formula & symmetry & case & method & remark & result \\
\hline
reaction C2H2* → 2 CH* on Ir(111) precovered with 7.8 CH per nm² & - & 1.03 nm² cell & rev-vdW-DF2 & this method missed its lab check on clean surfaces' barriers; the barrier may be too high, as the path starts above the reactants' lowest state; any barrier to entering the layer is left out & Ea,app (from the gas-phase reactant) -1.09 eV \\
F on O's site in amorphous In-Ga oxide (In:Ga = 2:1) & - & at an O site originally bonded to In at 2.12 Å, In at 2.15 Å, In at 2.24 Å, In at 2.26 Å, Fermi level at the conduction band minimum, against ½F2 and ½O2 & DFT (r2SCAN) & a learned potential made the glass; not checked against measurements; one site in one model & formation energy in charge state +1 -1.24 eV \\
wurtzite AlN co-doped with Mg (8.33% of cation sites) and Ti (8.33% of cation sites) & - & (0001) film at +1% biaxial strain, one quasi-random Al40Mg4Ti4N48 cell & DFT (r2SCAN) & the same calculation in r2SCAN+rVV10 missed its lab check & ordinary component of the high-frequency dielectric tensor, E ⊥ c 4.59; ε∞,∥ 4.90 \\
gas-phase dissociation InMe2(NSi2H6) → InMe(NSi2H6) + CH3 & - & - & r²SCAN-D4//ωB97X-D3(BJ) & not checked against measurements & bond dissociation energy (BDE) at 0 K 2.40 eV \\
diamond cubic Si & - & F–F defect pair (F_i–F_i), charge 0, C2h symmetry, atom: the other of the defect's two F, with 2 Si as neighbours & DFT (r2SCAN) & further local modes may be missing & highest single-atom vibrational wavenumber with all other atoms frozen 470 1/cm; second-highest vibrational wavenumber from the single-atom partial Hessian (all other atoms frozen) 375 1/cm; single-atom vibrational frequency in the softest direction with all other atoms frozen 147 1/cm \\
amorphous indium gallium zinc oxide with an atomic ratio of In:Ga:Zn = 1:3:6 & - & O atom (bonded to 3 Zn at 1.87 to 1.92 Å), defect-free, quenched sample 1 & LAK on r²SCAN geometries & such values missed their lab check; a learned potential made the glass; the sign means little, as η is near 1 & ¹⁷O quadrupolar coupling constant C_Q -2.58 MHz \\
reaction chain-C6* → CCCCC* + C* on Ni/Si-terminated NiSi(111) & - & chain-C6: a chain of bare carbon atoms & harmonic transition-state theory on r²SCAN+rVV10//rev-vdW-DF2 & the same calculation in rev-vdW-DF2 missed its lab check on barriers; the surface itself rearranges & base-10 logarithm of the forward reaction rate constant in s⁻¹ at 200 °C -9.0; base-10 logarithm of the forward reaction rate constant in s⁻¹ at 300 °C -4.9; base-10 logarithm of the forward reaction rate constant in s⁻¹ at 400 °C -1.9; log10 kb (s⁻¹ per site, unit coverages) at 300 °C -4.3 \\
the gas-phase dissociative ionization e⁻ + GaCl2(NEtMe) → GaCl(NEtMe) + Cl⁺ + 2 e⁻ & - & - & ωB97M-V//ωB97X-D3(BJ) & not checked against measurements & thermochemical threshold Eth(0 K) 17.33 eV \\
bare amorphous HfO2 & - & recoil ejection of O from the surface, kick along the outward normal to the O atom, which has 2 O-Hf bonds to the surface and is outermost, 1.19 nm² cell at 0 K & RPBE on r²SCAN geometries & not checked against measurements; a learned potential made the glass & energy required to fully detach neutral O without re-optimisation of any atomic positions 9.02 eV \\
w-AlN & - & Be–vacancy defect pair (Be_Al–Va_Al), net spin 1 μB at charge -1 and 0 μB at charge -2 & HISS & the spin is unsure; may be a broken-symmetry spin state; the pair isn't bound at some charges; such values missed their lab check & Eem for electron capture at q = -1 (vertical, if radiative) 3.01 eV; vertical photoionization energy for electron emission from charge state -2 4.72 eV; vertical PL energy, valence band hole captured by the defect at q = -2 1.89 eV; E_abs for hole photoemission to the valence band from q = -1 (vertical) 3.61 eV \\
MoCl5 on the (321) surface of molybdenum & - & - & r²SCAN+rVV10//rev-vdW-DF2 & the same calculation in rev-vdW-DF2 missed its lab check; some starts fell apart, so it may be short-lived & ΔE_ads (negative for stable adsorption) -7.63 eV; E_f [reference phases: Mo(s), HCl(g), H2(g)] -8.40 eV \\
gas-phase electron-impact dissociative ionization Co(CO)(NO)(N2) + e⁻ → NO⁺ + Co(CO)(N2) + 2e⁻ & - & - & r²SCAN-D4//ωB97X-D3(BJ) & not checked against measurements; the double hybrid and the other functionals disagree & thermochemical threshold Eth(0 K) 11.80 eV \\
wurtzite GaN & P63mc & interstitial Mg, charge +2, no free-carrier scattering, 1e20 defects/cm³, averaged over directions & HSE06 (partly with r²SCAN force constants) + T-matrix and Boltzmann transport & the same calculation in r2SCAN missed its lab check on dopants that give free carriers; the defect's scattering is probably a little low & lattice thermal conductivity at 300 K with defect scattering from force-constant changes only (defect mass neglected) 127 W/mK \\
W native oxide, modeled as a-WO3 with 4.1 OH/nm² & - & HfCl4 adsorbed on a full inhibitor layer of (dimethylamino)trimethylsilane (bound by SiMe3(NMe2) + H* → SiC3H9* + C2H7N; 2.7 per nm²), less one molecule per cell,, 1.46 nm² cell & transition-state theory on rev-vdW-DF2//r²SCAN+rVV10 & not checked against measurements; one patch of a glass that a learned potential made; with estimated vibrations & Arrhenius activation energy of molecular desorption at 250 °C 0.88 eV; lg(k_des/s⁻¹), molecular desorption, T = 150 °C 7.2; lg(k_des/s⁻¹), molecular desorption, T = 250 °C 9.2; lg(k_des/s⁻¹), molecular desorption, T = 350 °C 10.6 \\
AlBrI2 adspecies on the Al termination of Al3Ti(110) & - & - & rev-vdW-DF2 & - & nearest surface Ti distance from adsorbate Al 2.66 angstrom; shortest bond between an Al atom of the adsorbate and an Al atom of the surface 2.88 angstrom; nearest surface Al distance from adsorbate Br 2.56 angstrom; nearest surface Al distance from adsorbate I 2.87 angstrom; Al-Br bond length of the adsorbed species 2.56 angstrom; longest aluminum-iodine bond length in the adsorbate 2.75 angstrom \\
SiO2/4H-SiC(11-20) & - & O atom (bonded to 2 Si at 1.65 to 1.68 Å with an angle of 121°; 4.9 Å from the defect's centre; 0.7 Å into the amorphous SiO2 from the interface) at an O vacancy (charge 0; 0.6 Å into the amorphous SiO2 from the interface) in a stack & HSE06 ΔSCF & atoms' shifts narrowly missed their lab check; one small model of the interface & O 1s core-level shift with respect to the mean binding energy in the interior of a-SiO2 without the defect -0.49 eV \\
Y-doped wurtzite AlN with Y on 4.17% of cation sites & - & stress-free, one quasi-random Al46Y2N48 cell & hybrid DFT (HSE06) & this method missed its lab check & calculated VBM–CBM gap (counting any defect levels) 5.4 eV \\
SiCl2N(CH3)2 adspecies on the Si termination of NiSi2(111) & - & - & rev-vdW-DF2 & this method missed its lab check & ΔEf (references: CH4(g), NH3(g), SiH4(g), HCl(g), H2(g)) -1.22 eV \\
CaAuBi & P63mc & r2SCAN structure & hybrid DFT (HSE06) & without dispersion, so weakly bound layers or chains may lie too far apart; its Fermi surface is small, so slight doping could change this greatly & Fermi velocity averaged over the Fermi surface 6.56 ×10⁵ m/s \\
6-atom tungsten nucleus on the clean ZrN(100) surface & - & unreacted with the surface & DFT (PBEsol) & the same calculation in r2SCAN+rVV10 missed its lab check & energy of the heaped or upright form less the flat-lying form -0.78 eV \\
β-Si3N4(0001) (NH2: 6.0 nm⁻², NH: 6.0 nm⁻²) & - & etch step (*N)2(*NH)SiF + PF5(g) → (*N)2SiF2···*NH(PF4) (PF5 adding across the Si-N back bond (to *NH)), 1.50 nm² cell & HSE06-D3(BJ)//r²SCAN+rVV10 & r2SCAN+rVV10 missed its lab check on barriers; a higher saddle may lie on the way; other bonds change too; the saddle covers only a later part of the step & intrinsic activation barrier (referenced to the adsorbed reactants) 4.47 eV; TS energy relative to isolated reactants 4.05 eV; overall barrier height (largest energy of any state relative to any preceding state) 4.47 eV \\
the gas-phase dissociative ionization e⁻ + P2 → P⁺ + P + 2 e⁻ & - & parent molecule: diphosphorus & ωB97M-V//ωB97X-D3(BJ) & not checked against measurements & thermochemical threshold Eth(0 K) 15.35 eV \\
alpha-quartz SiO2 & P3221 & Ge–F defect pair (Ge_Si–F_i), charge 0, spin 1/2, about C1 symmetry, nucleus: F with 1 Ge at 1.82 Å and 1 O at 2.02 Å, part of the defect, 2.02 Å from the atom with the most spin & hybrid DFT (HSE06) & HSE06, which gave the structure, may spread the hole too far; in a test radical the isotropic part was over 25% off the all-electron value & a_iso(¹⁹F) 292 MHz; ¹⁹F dipolar hyperfine coupling T (A∥ = A_iso + 2T) 469 MHz \\
SnCl4 adsorbed on hydroxylated α-Al2O3(0001), with 15.3 bridging OH per nm² & - & coverage 0.73 per nm², intact & r²SCAN+rVV10 & a bond of the surface opens & deformation energy of the surface 1.14 eV; deformation energy of the adsorbate 2.13 eV; adsorbate-surface interaction energy relative to the deformed fragments -4.40 eV; non-local van der Waals contribution to the adsorption energy -0.49 eV; zero-point vibrational energy difference upon adsorption 0.03 eV; highest harmonic vibrational frequency of the adsorbate 350 1/cm \\
AlMe2Cl adsorbed on Si0.5Ge0.5(100)-(2×1), with one H on each dimer atom & - & coverage 0.82 per nm², intact & ωB97M-V//r²SCAN+rVV10 & not checked against measurements; one random arrangement of the alloy; counts from the monomer, though the vapour can be largely dimers & binding energy to the surface (negative if bound) -0.70 eV \\
γ-InSe & R3m & Sb on Se's site, on the 3a site with 3 In neighbours at a mean 2.65 Å, with the pure elements as reservoirs & rev-vdW-DF2 with HSE06 band edges & not checked against measurements & formation energy (EF = Eg/2) 1.70 eV; favored charge state for the Fermi level at the gap center -1 e \\
scission of chemisorbed Co(CH2CHCH) into adsorbed Co and adsorbed CH2CHCH on Si-terminated CoSi2(111) & - & - & RPBE//rev-vdW-DF2 & this method puts whole depositions too far uphill & energy of reaction with all species adsorbed separately 0.12 eV \\
TiN(100) (clean surface) & - & Si atom (bonded to 4 Cl, and to N of the surface) of intact adsorbed SiCl4, coverage 0.86 per nm² & r²SCAN+rVV10 & at best metastable, as a reacted form is lower & silicon–chlorine bond length 2.22 angstrom; Si–N bond length to the surface 1.71 angstrom; height above the topmost non-hydrogen atom of the adsorbate-free surface 2.0 angstrom \\
interstitial O near the interface of amorphous SiO2 on amorphous InGaZnO4 & - & 3.0 Å into the amorphous InGaZnO4 from interface 2, bonded to 1 In + 1 O at charge +1, bonded to 3 In at charge -2, Fermi level at the VBM of amorphous InGaZnO4, against O2 molecules & hybrid DFT (HSE06) & one site in one model; not checked against measurements & defect formation energy in charge state -1 3.65 eV \\
monoclinic (P21/c) Hf0.5Zr0.5O2 with Sc on 6.25% of the cation sites, compensating vacancies on 1.56% of the O sites and uncompensated vacancies on 1.56% of the O sites & - & stress-free, one quasi-random Hf15Zr15Sc2O62 cell & r²SCAN+rVV10 & not checked against measurements & ΔE vs. Pca2_1 -32.3 meV per formula unit \\
gas-phase reaction SnH3(SMe) → SnH3 + SMe & - & - & a collision-limit estimate on ωB97M(2)//PBE0-D3(BJ) & not checked against measurements & upper-bound log10 k(p→∞) at 200 °C, with k in s⁻¹ -13.9; upper-bound log10 k(p→∞) at 300 °C, with k in s⁻¹ -8.4; upper-bound log10 k(p→∞) at 400 °C, with k in s⁻¹ -4.6 \\
an isolated pair of neutral Ga and I atoms & - & lowest electronic state found & scalar-relativistic r²SCAN & - & E_HOMO at R = 0.7 Å -2.33 eV; E_HOMO at R = 0.8 Å -2.37 eV; E_HOMO at R = 0.9 Å -2.69 eV; E_HOMO at R = 1 Å -3.05 eV; E_HOMO at R = 1.1 Å -3.36 eV; E_HOMO at R = 1.2 Å -3.63 eV \\